Calculated properties

PET-OMAD-S (machine-learned potential) run on CaHgO2 (P63/mmc) finished: Voigt–Reuss–Hill shear modulus = 27.40 GPa, E_VRH = 73.19 GPa, single-crystal elastic constant C11 = 98.55 GPa, single-crystal elastic constant C12 = 36.51 GPa, single-crystal elastic constant C13 = 52.56 GPa, single-crystal elastic constant C33 = 256.6 GPa
PET-OMat-S (machine-learned potential) run on ordered Ta0.5Nb0.5Au5 (C2/m, No. 12) finished: Voigt–Reuss–Hill shear modulus = 29.10 GPa, E_VRH = 81.82 GPa, maximum zone-centre phonon frequency ω_max of the modelled cell = 157.1 cm⁻¹, ΔE_mix vs. Cmmm NbAu5 and Cmmm TaAu5 = -0.994 meV per atom, Poisson's ratio (Voigt–Reuss–Hill average) = 0.406, speed of sound (longitudinal, polycrystalline) = 3.262 km s⁻¹
LDA run on TaPtAl (F-43m, No. 216) finished: Voigt–Reuss–Hill shear modulus = 86.15 GPa, E_VRH = 225.5 GPa, single-crystal elastic constant C11 = 283.9 GPa, single-crystal elastic constant C12 = 152.7 GPa, single-crystal elastic constant C44 = 103.4 GPa
PET-OMat-S (machine-learned potential) run on Pd2PtAl (P4/mmm) finished: Voigt–Reuss–Hill shear modulus = 58.95 GPa, E_VRH = 159.2 GPa, single-crystal elastic constant C11 = 242.0 GPa, single-crystal elastic constant C12 = 132.1 GPa, single-crystal elastic constant C13 = 157.4 GPa, single-crystal elastic constant C33 = 219.2 GPa